Within SevenNet-l3i5+D3(BJ) (machine-learned potential), LiSb₃O₄Br₂ [No. 38] is found to have a bulk modulus K of 55 GPa.
Within r2SCAN meta-GGA, AgPd₄La [No. 216] is found to have a bulk modulus K of 127 GPa.
Within DFT (PBEsol), ZnAuAgSiTe₄ [No. 82] is found to have a bulk modulus K of 53 GPa.
FeWB₂ [No. 62] was studied in PET-OMat-S (machine-learned potential), where its bulk modulus K equals 315 GPa.
Within r2SCAN meta-GGA, Cu₃Ru₂ [No. 166] is found to have a bulk modulus K of 207 GPa.
Within SevenNet-l3i5 (machine-learned potential), WSnBa₂S₆ [No. 31] (remark: doubtful: it relaxed to a cell whose proportions differ from the given one's by over 8%) is found to have a bulk modulus K of 36 GPa.
TiFeNi2 [I4/mmm] (on the lattice of TiFePt2) was studied in r2SCAN meta-GGA (remark: doubtful), where its bulk modulus K equals 64 GPa.
Within SevenNet-l3i5 (machine-learned potential), BiCu₂AgSe₄ [No. 121] is found to have a bulk modulus K of 53 GPa.